First-principles data

[DFT-r2SCAN] amorphous InGaZnO4 generated with a cooling rate of 270 K/ps, O atom (bonded to 1 In and 2 Ga; to 3 Ga without the defect; 3.60 Å from the defect) at interstitial H (charge -1; as a hydroxyl; nearest metals Ga at 2.5 Å, Zn at 2.6 Å, Ga at 2.6 Å, In at 2.8 Å and Ga at 3.0 Å) (remark: not checked against measurements; a learned potential made the glass; metals trap two of the electrons, and in HSE06 such forms are almost never as stable as charge +1; includes a lasting rearrangement of the glass; without the cell's charged background, about 0.2 eV higher per unit of positive charge; with the core hole its sign may differ): initial-state O 1s core-level binding energy shift relative to the O average in the defect-free film = 0.39 eV, initial-state chemical shift of the O 1s XPS binding energy from the same atom's defect-free value = 0.24 eV
[DFT-r2SCAN] amorphous mixed oxide of indium, gallium and zinc in the atomic proportions 2:1:1, O atom (bonded to 1 In, 1 Ga and 2 Zn; 2.91 Å from the defect) at interstitial H (charge +1; as a hydroxyl; nearest metals Zn at 2.2 Å, Ga at 2.4 Å, Zn at 2.4 Å, In at 2.6 Å and In at 2.8 Å) (remark: not checked against measurements; a learned potential made the glass; without the cell's charged background, about 0.2 eV higher per unit of positive charge; with the core hole its sign may differ): initial-state O 1s core-level binding energy shift relative to the O average in the defect-free film = 0.65 eV, initial-state chemical shift of the O 1s XPS binding energy from the same atom's defect-free value = 0.21 eV
[DFT-r2SCAN] amorphous In-Ga-Zn oxide (In:Ga:Zn = 4:2:3), O atom (bonded to 1 In, 1 Ga and 1 Zn; 2.71 Å from the defect) at interstitial H (charge -1; as a hydroxyl; nearest metals Zn at 2.3 Å, Zn at 2.3 Å, Zn at 2.5 Å, In at 2.7 Å and In at 3.1 Å) (remark: not checked against measurements; a learned potential made the glass; it may ionize in a larger cell; metals trap two of the electrons, and in HSE06 such forms are almost never as stable as charge +1; without the cell's charged background, about 0.2 eV higher per unit of positive charge; with the core hole its sign may differ): initial-state O 1s core-level binding energy shift relative to the O average in the defect-free film = -0.08 eV, initial-state chemical shift of the O 1s XPS binding energy from the same atom's defect-free value = -0.19 eV
[DFT-r2SCAN] amorphous form of Ga2O3, O atom (bonded to 4 Ga; to 3 Ga without the defect; 3.40 Å from the defect) at an O vacancy (charge +2; the missing O was bonded to 3 Ga; nearest metals Ga at 2.1 Å, Ga at 2.4 Å, Ga at 3.0 Å, Ga at 3.2 Å and Ga at 3.5 Å) (remark: not checked against measurements; a learned potential made the glass; the structure isn't a minimum in HSE06; includes a lasting rearrangement of the glass; without the cell's charged background, about 0.2 eV higher per unit of positive charge; with the core hole its sign may differ): initial-state O 1s core-level binding energy shift relative to the O average in the defect-free film = -0.33 eV, initial-state chemical shift of the O 1s XPS binding energy from the same atom's defect-free value = -0.11 eV
[DFT-r2SCAN] amorphous indium gallium oxide with an atomic In:Ga ratio of 1:2, O atom (bonded to 2 In and 2 Ga; 3.09 Å from the defect) at an O vacancy holding one H (charge -1; as H on metal; the missing O was bonded to 2 In and 1 Ga; nearest metals Ga at 1.5 Å, In at 2.0 Å, In at 2.4 Å, Ga at 3.0 Å and Ga at 3.4 Å) (remark: not checked against measurements; a learned potential made the glass; metals trap two of the electrons, and in HSE06 such forms are almost never as stable as charge +1; without the cell's charged background, about 0.2 eV higher per unit of positive charge; with the core hole its sign may differ): initial-state O 1s core-level binding energy shift relative to the O average in the defect-free film = 0.36 eV, initial-state chemical shift of the O 1s XPS binding energy from the same atom's defect-free value = -0.12 eV
[DFT-r2SCAN] amorphous mixed oxide of indium, gallium and zinc in the atomic proportions 2:2:1, O atom (of a hydroxyl; neighbours Zn at 2.05 Å (which has 4 O), In at 2.21 Å (5 O), Zn at 2.21 Å (5 O); H at 0.986 Å; 0.99 Å from the defect) at interstitial H (charge -1; as a hydroxyl; nearest metals Zn at 2.5 Å, In at 2.7 Å, In at 2.8 Å, Ga at 2.9 Å and Zn at 2.9 Å) (remark: not checked against measurements; a learned potential made the glass; it may ionize in a larger cell; metals trap two of the electrons, and in HSE06 such forms are almost never as stable as charge +1; includes a lasting rearrangement of the glass; without the cell's charged background, about 0.2 eV higher per unit of positive charge; with the core hole its sign may differ): initial-state O 1s core-level binding energy shift relative to the O average in the defect-free film = 0.75 eV, initial-state chemical shift of the O 1s XPS binding energy from the same atom's defect-free value = 1.58 eV
[DFT-r2SCAN] amorphous In-Ga oxide (In:Ga = 3:1), O atom (of a hydroxyl; neighbours In at 2.23 Å (which has 6 O), In at 2.25 Å (6 O), In at 2.36 Å (6 O); H at 0.989 Å; 0.99 Å from the defect) at interstitial H (charge +1; as a hydroxyl; nearest metals In at 2.6 Å, In at 2.7 Å, In at 2.8 Å, In at 2.9 Å and In at 3.0 Å) (remark: not checked against measurements; a learned potential made the glass; includes a lasting rearrangement of the glass; without the cell's charged background, about 0.2 eV higher per unit of positive charge; with the core hole its sign may differ): initial-state O 1s core-level binding energy shift relative to the O average in the defect-free film = 0.60 eV, initial-state chemical shift of the O 1s XPS binding energy from the same atom's defect-free value = 0.80 eV
[DFT-r2SCAN] amorphous In-Ga-Zn oxide (In:Ga:Zn = 1:2:1), O atom (bonded to 1 Ga and 3 Zn; 2.78 Å from the defect) at interstitial H (charge -1; as H on metal; nearest metals Zn at 1.7 Å, In at 2.0 Å, In at 2.6 Å, Zn at 3.0 Å and Ga at 3.1 Å) (remark: not checked against measurements; a learned potential made the glass; usually not the lowest form at this charge; without the cell's charged background, about 0.2 eV higher per unit of positive charge; with the core hole its sign may differ): initial-state O 1s core-level binding energy shift relative to the O average in the defect-free film = 0.32 eV, initial-state chemical shift of the O 1s XPS binding energy from the same atom's defect-free value = -0.14 eV